DFT results

Calculations on Li on Al's site in wurtzite AlN (P63mc) (charge -2, atom: Al with 4 N at 1.81 to 1.91 Å, 3.1 Å from the defect) with HSE06 ΔSCF on r2SCAN geometries (remark: such values missed their lab check, which had only other elements) yield an Al 2p binding energy shift with respect to the pristine bulk of -1.22 eV.
Calculations on an O atom (bonded to 1 Si at 1.60 Å and 1 Zr at 1.97 Å with an angle of 144°; 0.4 Å into the amorphous SiO2 from the SiO2/ZrO2 interface nearest the channel's lower face) in a stack of ZrO2/SiO2 on Si(001) with HSE06 ΔSCF (remark: atoms' shifts narrowly missed their lab check; one small model of the interface) yield an O 1s binding energy shift with respect to the average peak position within the amorphous SiO2 on the upper surface of the channel of -1.44 eV.
Calculations on the V_O defect in theta-aluminum oxide (lowest formation energy configuration for each q) with hybrid DFT (HSE06) (remark: not checked against measurements) yield a trap level Et − Ev (0/−) of 6.52 eV, a pressure coefficient of the (0/-1) charge transition level with respect to the valence band edge of 18 meV/GPa and a pressure dependence of the (0/-1) level depth below EC, d(EC − ET)/dP of 27 meV/GPa.
Calculations on the gas-phase dissociative electron attachment e⁻ + Hf(NEtMe)4 → Hf(NEtMe)3 + NEtMe⁻ with r2SCAN-D4//ωB97X-D3(BJ) (remark: not checked against measurements) yield a thermochemical reaction threshold ΔE(0 K) of 3.31 eV.
With HISS, we obtain for the Sr_Hf defect in m-hafnia (total magnetic moment 1 μB for q = +1 and 0 μB for q = 0, metastable configuration at q = 0) (remark: this method missed its lab check) a trap level Et − Ev (+/0) of 1.15 eV and a trap depth Ec − Et (+/0) of 5.43 eV.
With DFT (PBEsol), we obtain for the F_Al defect in cubic IrAl (Pm-3m) (remark: not checked against measurements; may not be converged with the cell's size) a formation energy relative to the most stable F site in the extreme Ir-rich limit, where a native defect has zero formation energy of 1.32 eV, a formation energy relative to the most stable F site in the extreme Al-rich limit, where a native defect has zero formation energy of 1.66 eV and a relative formation energy of F (most stable site = 0) at chemical potentials midway between the two limits of 1.49 eV.
With r2SCAN+rVV10, we obtain for a shorted capacitor of wurtzite Al0.75Sc0.25N (0001) between B-ended ZrB2(0001) electrodes (8 cation planes thick, ordered alloy with zigzag chains of the rarer cation, AlB2-type ZrB2 strained to fit the film, abrupt single-domain model) (remark: not checked against measurements) an electrode ε2 (lower principal value, matched to film, tensile +) of 1.4 % and an electrode ε1 (higher principal value, matched to film, tensile +) of 2.0 %.
With rev-vdW-DF2, we obtain for the CH3CH2C adsorbate on Mo(321) a d_min(C–Mo), adsorbate C to surface Mo of 2.18 Å, a d_min(H–Mo), adsorbate H to surface Mo of 2.05 Å, a length of the longest C-C bond within the adsorbed species of 1.53 Å and a maximum C-H bond length within the adsorbate of 1.17 Å.
Calculations on substitutional Ge at the Ti site 1.0 Å below the Si-terminated C54-TiSi2(111) surface (a < b < c setting, Ge relaxes off-site) with rev-vdW-DF2 (remark: this method missed its lab check on pure metals; the clean surface is partly reconstructed) yield a substitutional energy of Ge at the Ti site (μ_Ge and μ_Ti from the pure solids) of 2.22 eV and an E_segr from a like site at 4.7 Å depth to this site (negative if exothermic) of -2.05 eV.
Calculations on the gas-phase reaction CoCp(CO)(thf) → CoCp(CO) + THF (thf: tetrahydrofuran) with ωB97M(2)//PBE0-D3(BJ) (remark: this method missed its lab check; a ground state's spin is unsure) yield a bond-breaking enthalpy at 298 K of 42.1 kJ/mol.
With CCSD(T)//ωB97X-D3(BJ), we obtain for gaseous ZrCp (name: (cyclopentadienyl)zirconium) (remark: not checked against measurements) a vertical detachment energy of the anion of 0.87 eV.
Calculations on H_i-B_Si in c-silicon (charge 0, C3v symmetry, local vibrational mode: the highest of 3, an asymmetric B-H-Si stretch) with RPBE at r2SCAN's lattice (remark: rough, as the stretch pulls hard on its neighbours) yield a harmonic wavenumber for a supercell of 64 lattice sites with single-k-point sampling of 1985 cm^-1.
With ωB97X-D3(BJ), we obtain for the reactant complex of the gas-phase oxidative addition Rh(C2H4)Cp + SiH2Cl2 → RhH(SiHCl2)(C2H4)Cp (singlet) a Si-H internuclear distance for the bond broken in going from reactants to products of 1.47 Å, a Si-H MBO (bond broken on reaction) of 0.93, a r(Rh–Si) for the bond made in the reaction of 2.75 Å, a Mayer bond order (MBO) of the Rh–Si bond created during the reaction of 0.30, a r(Rh–H) for the bond made in the reaction of 3.09 Å and a Mayer bond order (MBO) of the Rh–H bond created during the reaction of 0.00.
Experiment gives Ir (fcc, Fm-3m) a work function of 5.27 eV. Calculations on the cubic iridium(335) surface (Fm-3m) (unreconstructed (111) vicinal) with LDA on rescaled PBEsol geometries (remark: not checked against measurements) yield a WF of 5.73 eV.
Calculations on gaseous FeCpEt(CO)⁺ (doublet, cation of: carbonyl(cyclopentadienyl)(ethyl)iron) with ωB97M-V//ωB97X-D3(BJ) yield a ΔEel(doublet → quartet) of 0.45 eV.
Calculations on the gas-phase ion-pair formation e⁻ + SiMe3(StBu) → SiMe3⁺ + StBu⁻ + e⁻ with PBE0-D3(BJ)//ωB97X-D3(BJ) (remark: not checked against measurements) yield a thermochemical reaction threshold ΔE(0 K) of 8.04 eV.